Calculated properties

gas-phase dissociative ionization e⁻ + GaH2(SiMe3) → GaH(SiMe3)⁺ + H + 2 e⁻
functional: r2SCAN-D4//ωB97X-D3(BJ)
remark: not checked against measurements
0 K thermochemical threshold energy: 9.17 eV

amorphous InGaZnO_x (In/Ga/Zn molar ratio 3/2/1), O atom (bonded to 3 In and 1 Zn; 2.36 Å from the defect) at interstitial H (charge -1; as H on metal; nearest metals In at 1.9 Å, In at 1.9 Å, Zn at 2.7 Å, In at 3.2 Å and In at 3.3 Å)
functional: r2SCAN
remark: not checked against measurements; a learned potential made the glass; usually not the lowest form at this charge; without the cell's charged background, about 0.2 eV higher per unit of positive charge; with the core hole its sign may differ
initial-state O 1s binding energy relative to the average for oxygen in the defect-free film: 0.31 eV
O 1s binding energy shift in the initial-state approximation, relative to the same atom without the defect: -0.42 eV

adsorbed (CH3)3CNH2 on Si-terminated Mo3Si(110)
functional: rev-vdW-DF2
change in zero-point energy upon adsorption: 0.07 eV
net QTAIM charge on the adsorbate: 0.05 e
change in work function due to adsorption of one adsorbate per 1.35 nm²: -0.77 eV
largest harmonic frequency of the adsorbed species: 3372 cm⁻¹

the gas-phase dissociative ionization e⁻ + WOBr4 → WOBr3⁺ + Br + 2 e⁻
functional: CCSD(T)//ωB97X-D3(BJ)
remark: not checked against measurements; some of this molecule's thresholds have a large triples correction
0 K thermochemical threshold energy: 9.81 eV

otherwise clean Si(001)-2×1 with one Ge atom in the nearest like top site not bonded to the site, reaction SiH2Cl* → SiH2* + Cl* (decomposition of an adsorbed fragment; the group's Cl moves to a surface Si atom that is three or more bonds from its site, and its Si atom bonds to a surface Si atom that is two bonds from its site) at the two atoms of one dimer (Si-SiH2Cl and Si-Cl), 2.36 nm² cell
functional: rev-vdW-DF2//r2SCAN+rVV10
remark: not checked against measurements; the path was followed in a higher electronic state
reaction energy: -0.40 eV

bare TiSi2 (C54) (001), reaction MoO2(acac)2 → MoO(acac)2* + O* (with further changes of bonds; MoO2(acac)2 = bis(acetylacetonato)dioxomolybdenum), 1.57 nm² cell, gas at 10 Pa
functional: transition-state theory on r2SCAN+rVV10
remark: this method missed its lab check on sticking probabilities; a higher saddle may lie on the way; other bonds change too; the slab has a lower form
log10 of the reverse rate constant in s⁻¹ at 250 °C: 7.9
log10 of the probability of reaction per gas-surface collision at 250 °C: 0.0

wurtzite AlN, vacancy on the Al sublattice, charge -2, spin 1/2, about Cs symmetry, nucleus: Al with 4 N at 1.88 to 1.90 Å, 4.62 Å from the atom with the most spin, mean of 2 alike
functional: DD-PBE0 on HSE06 geometries
remark: the isotropic part lacks core polarization
isotropic ²⁷Al HFCC: 1.12 MHz
b(²⁷Al) = (A_∥ − A_iso)/2: 1.09 MHz

amorphous InGaZnO_x (In/Ga/Zn molar ratio 1/1/4), Zn atom (with a share of the trapped electrons; neighbours O at 1.94, 2.02 and 2.26 Å; nearest metal Ga at 2.62 Å; 1.51 Å from the defect) at an O vacancy (charge 0; the missing O was bonded to 1 In, 1 Ga and 1 Zn; nearest metals Ga at 1.4 Å, Zn at 1.5 Å, In at 2.8 Å, Ga at 3.3 Å and Zn at 3.5 Å)
functional: r2SCAN
remark: a learned potential made the glass
gain ΔN_s in sphere-integrated s-state occupation, referenced to the same atom in the defect-free system: 0.05

surface obtained by adding 1.5 F atoms per nm² to bare Cu(111), recoil ejection of CuF from the surface, kick along the outward normal to the group CuF as a whole with ligands that it shared with its neighbours, which has 9 Cu-Cu and 2 F-Cu bonds to the surface and whose Cu lies 1.40 Å below the highest atom, 0.66 nm² cell at 0 K
functional: PBEsol on r2SCAN geometries
remark: the same calculation in r2SCAN missed its lab check on differences between elements' cohesive energies
unrelaxed removal energy of neutral CuF (all atoms fixed): 5.30 eV

amorphous InGaZnO4 (cooled at 270 K/ps), In atom (bonded to 6 O; 3.53 Å from the defect) at an O vacancy holding two H (charge 0; as two H on metals; the missing O was bonded to 2 In, 1 Ga and 1 Zn; nearest metals Ga at 1.8 Å, In at 2.2 Å, In at 2.3 Å, Zn at 2.3 Å and In at 3.6 Å)
functional: r2SCAN
remark: not checked against measurements; a learned potential made the glass; with the core hole its sign may differ
initial-state In 1s binding energy relative to the average for indium in the defect-free film: -0.24 eV
In 1s binding energy shift in the initial-state approximation, relative to the same atom without the defect: 0.01 eV

the gas-phase dissociation GeH(NH2)3 → GeH(NH2)2 + NH2
functional: CCSD(T)//ωB97X-D3(BJ)
remark: not checked against measurements
ΔE_diss(0 K): 3.79 eV

Ag monomer at an A step, the kind with square microfacets, on Ag(111)
functional: r2SCAN+rVV10
remark: this method missed its lab check on barriers
diffusion barrier for hops on the terrace above the step: 0.065 eV
ledge diffusion barrier, hopping at the foot of the step: 0.283 eV
energy barrier for an adatom at the upper step edge to hop down to the lower terrace: 0.463 eV
Ehrlich–Schwoebel barrier for hopping (step-descent saddle energy minus terrace saddle energy): 0.415 eV
step-down diffusion barrier via atomic exchange, relative to the upper-edge site: 0.328 eV
excess energy of the exchange-descent transition state over the terrace-diffusion transition state: 0.280 eV